First-principles data

Within GW (G₀W₀@LDA), CsH2I (Pmmn) (+1.6% biaxial strain in the (001) plane) is found to have a calculated Eg of 6.50 eV.
As₃Cs₂K₂Mg₄Sb (I4mm) (-0.75% biaxial strain in the (001) plane) was studied in mBEEF, where its calculated Eg equals 1.54 eV.
Within B3LYP, CsH₂Na (R3m) is found to have a calculated Eg of 4.01 eV.
AlAu₂GaZr₂ (P-6m2) was studied in HISS, where its calculated Eg equals 0.00 eV.